First-principles data

At the CCSD(T)//ωB97X-D3(BJ) level, the metathesis reaction Zn(C$_{2}$H$_{5}$)$_{2}$ + BH$_{3}$ → ZnH(C$_{2}$H$_{5}$) + BH$_{2}$CH$_{2}$CH$_{3}$ in the gas phase (remark: not checked against measurements) shows a reaction enthalpy ΔH$_{r}$ (298 K) of -27.7 kJ/mol.
According to HSE06 ΔSCF on r2SCAN+rVV10 geometries, a surface N atom (bonded to 3 Al, and to Si of the adsorbate; 0.1 Å above the adsorbate-free surface's top heavy atom) beside reacted SiH2Cl2 (split into ClH2Si (on Al and N) and Cl (on Al)) on pristine AlN(10$\bar{1}$0) (adsorbed at a surface density of 1.08 × 10¹⁴ per cm²) (remark: its lab check passed, but had no case like this; other products may be lower) has an E$_{B}$(N 1s) (adsorbate-free surface E$_{vac}$ = 0, calibrated to one experimental line) of 402.38 eV and a ΔBE(N 1s) vs. the substrate peak of 1.26 eV.
According to transition-state theory on HSE06-D3(BJ)//r2SCAN+rVV10, the reaction MoCl5 → MoCl4* + Cl* at a full inhibitor layer of (dimethylamino)trimethylsilane (bound by SiMe3(NMe2) + H* → SiC3H9* + C2H7N; 3.0 per nm²) on hydroxylated m-ZrO$_{2}$($\bar{1}$11) with 4.5 × 10¹⁴ bridging OH/cm² (in-plane cell area 1.33 nm², pressure of the gas 10 Pa) (remark: not checked against measurements; from a constrained structure, not a true saddle; the top may be a constrained point on the way into the layer; with estimated vibrations) has a log10 of the first-order rate constant for reaction of the adsorbed species, in s⁻¹, at 400 °C of 6.7.
At the HSE06 on r2SCAN geometries level, an H atom (of a hydroxyl; nearest O at 0.970 and 2.23 Å; its O has Ga at 2.02 Å (which has 5 O), Zn at 2.02 Å (5 O), Ga at 2.08 Å (5 O)) at interstitial H (charge +1; as a hydroxyl; nearest metals Ga at 2.4 Å, Ga at 2.7 Å, Zn at 2.7 Å, Ga at 2.8 Å and Ga at 3.2 Å) in amorphous InGaZnO4 (remark: such values missed their lab check, which had only other elements; a learned potential made the glass; includes a lasting rearrangement of the glass) shows a quadrupolar coupling C_Q(²H) of 0.286 MHz and an EFG asymmetry parameter η of 0.01.
At the harmonic transition-state theory on r2SCAN+rVV10//rev-vdW-DF2 level, the reaction CH3C(CH2)(CH3)N* → CH3C(CH)(CH3)N* + H* on Si-terminated hexagonal MoSi2(10-11) (remark: the same calculation in rev-vdW-DF2 missed its lab check on barriers) shows a log10 of the forward rate constant in s⁻¹ at 200 °C of 3.0, a log10 of the forward rate constant in s⁻¹ at 300 °C of 4.8, a log10 of the forward rate constant in s⁻¹ at 400 °C of 6.0 and a log10(k$_{rev}$/s⁻¹) at 300 °C, per site at unit coverages of 0.3.
According to HSE06, In incorporated on the Sn sublattice in cassiterite (tin dioxide) has a nearest-neighbour In–O distance, charge state +1 of 2.02 Å, a displacement of In from the lattice site in charge state +1 of 0.34 Å, a nearest-neighbour In–O distance, charge state 0 of 2.08 Å, a displacement of In from the lattice site in charge state 0 of 0.13 Å, a nearest-neighbour In–O distance, charge state -1 of 2.13 Å and a displacement of In from the lattice site in charge state -1 of 0.00 Å.
According to rev-vdW-DF2, an ordered monolayer of the thiol C10H5F17S (R-SH → RS* + ½ H2, R = 1H,1H,2H,2H-perfluorodecyl) on clean TiN(100) (remark: this kind of calculation missed its lab check) has a coverage Γ of lowest E per molecule (tested at 2.8, 3.2 and 3.74) of 3.20 molecules/nm².
According to B3LYP-D4/C-PCM, the second intermediate in the aqueous cleavage of the Si-Si bond of SiHF-Si on an edge of a ten-atom cage cut from silicon and capped with H, as on a (100) face (a cluster model of silicon) by F⁻ (3 further explicit waters, etchant at 1 mol/L, associative path; at this point: with the bond broken and a new group on the center) has a d(Si–Si) for the bond to the leaving group of 3.657 Å.
At the LAK on r2SCAN geometries level, an O vacancy (charge +1; the missing O was bonded to 4 In; nearest metals In at 2.1 Å, In at 2.2 Å, In at 2.4 Å, In at 2.5 Å and Ga at 3.4 Å) in In-Ga-O in the amorphous phase (In:Ga at. ratio 2:1) (remark: not checked against measurements; a learned potential made the glass; it may ionize in a larger cell; this form is never the stable one in HSE06) shows an In, Ga and H hyperfine-induced ESR width (SD of the full spectrum about its centre) of 175.8 mT, a standard deviation of the full EPR spectrum due to In, Ga and H hyperfine splittings excluding the largest-contributing nucleus of 82.8 mT and a fractional spin participation ratio in a supercell of approximately 180 atoms of 0.105.
At the scalar-relativistic r2SCAN level, the Ni–As pair (neutral atoms, isolated) (pair potential normalized to the Coulomb repulsion of the bare nuclei, lowest electronic state obtained) (remark: not checked against measurements) shows a screening function of the repulsive pair potential at 2 Å of -0.000335.
According to r2SCAN+rVV10//rev-vdW-DF2, CH$_{2}$CHCH adsorbed on the Ir (211) facet (remark: the same calculation in rev-vdW-DF2 missed its lab check) has a formation energy w.r.t. CH$_{4}$(g) + H$_{2}$(g) of 1.60 eV.
According to r²SCAN, F on O's site next to interstitial H in ZrSiO4 in I41/amd (charge -1, C1 symmetry, local vibrational mode: the 3rd highest of 4, a bend or wag of H across its bond to Si, in a phonon gap) (remark: its lab check passed, but had no case like this; a nearby empty level may soften the modes too much) has a vibrational frequency in the harmonic approximation of 831 cm⁻¹.